Computed values

Formula, Symmetry, System, Method, Remark, Result
CdHg3MgSe5, "Imm2, orthorhombic", at 1.5 gigapascals, HSE06, -, "calculated direct gap Eg,dir 0.837 eV; optical transition energy (median) 4.827 eV"
CaSn2S3, "P-3m1, trigonal", at 4.5 gigapascals, BEEF-vdW, -, optical transition energy (median) 3.454 eV
PbZrO3, "Amm2, orthorhombic", shear strain of +3% between the [100] and [010] directions, PBEsol, -, electron effective mass m* 0.34 m₀
MnAs2O6, "P-31m, trigonal", -, HSE06, -, net spin moment 0.56 μB per atom
Hf2GaAl3, "R-3m, rhombohedral", -, HSE03, without LO-TO splitting, highest Γ-point phonon frequency 474 cm⁻¹
Lu2CuO4, "I4/mmm, tetragonal", -, N12, -, mean density of states in a window of roughly ±0.2 eV centred on EF 0.098 states/eV per atom
WV2S4Se2, "P-6m2, hexagonal", keeping the WTa2S4Se2 lattice, r2SCAN+D3(BJ), -, net spin moment 0.23 μB per atom
Hg3Zn4Te7, R3m, R3m order with 14% unlike pairs, GW (G0W0@r2SCAN), -, "calculated direct gap Eg,dir 0.643 eV"
Mn7Si, "Fm-3m, cubic", -, PET-OMat-S (machine-learned potential), -, bulk elastic modulus 116 GPa
MgHg2STe2, "Cm, monoclinic", -, HSE06, -, "calculated direct gap Eg,dir 0.847 eV; mh* (harmonic average over directions) 0.195 m₀"
WRu8, "I4/mmm, tetragonal", shear strain of +4.5% between the [001] and [110] directions, PBEsol, -, mean density of states in a window of roughly ±0.2 eV centred on EF 1.078 states/eV per atom; ΔE vs. the undeformed cell 21.12 meV/atom; shearing stress 11.00 GPa
C2H6Ca, "P2_1/c, monoclinic", -, HSE06+D3(BJ), doubtful, mh* (harmonic average over directions) 1.567 m₀
Zr6PdSe2, "P-62m, hexagonal", at 5 gigapascals, vdW-DF3-opt2, -, volume per atom 19.1 Å³ per atom
YUO4, "P4/mmm, tetragonal", +0.8% (001) biaxial strain, HSE06, -, net spin moment 0.17 μB per atom
Li14Mn2O9, P-3, -, r2SCAN, -, largest local magnetic moment (spin contribution) 3.974 μ_B
MnCr, "P4/nmm, tetragonal", -, BEEF-vdW, -, volume per atom 11.2 Å³ per atom
Se2S, "P2_1, monoclinic", at 4 gigapascals, MN15-L, -, electron effective mass m* 0.61 m₀
BeMnS2, "I-42d, tetragonal", -, mBEEF, -, mh* (harmonic average over directions) 2.191 m₀; largest local magnetic moment (spin contribution) 4.345 μ_B; optical transition energy (median) 7.209 eV
SiTe, "C2, monoclinic", +0.5% uniaxial strain parallel to [100], HISS, -, "calculated direct gap Eg,dir 1.295 eV"
HfVMoGa4, "I-4m2, tetragonal", -, PET-OMAD-S (machine-learned potential), -, E_form -0.35 eV/atom
In3Al2P3Sb2, "Imm2, orthorhombic", -, r2SCAN, -, lattice parameter a 4.243 Å; lattice constant b 4.244 Å; unit-cell edge length c 29.90 Å; crystal density 4.533 g cm⁻³; mean distance to the closest neighbouring atom 2.552 Å; shortest Al–neighbor distance in the first coordination shell 2.436 Å
VCr2InB4, "Pmmm, orthorhombic", -, SevenNet-l3i5 (machine-learned potential), -, bulk elastic modulus 166 GPa
infinite-layer CaCuO2, -, -, RPA@r2SCAN, -, E_form -1.95 eV/atom
GeTi4C4Sn, I-4, -, PBEsol, -, E_form 0.17 eV/atom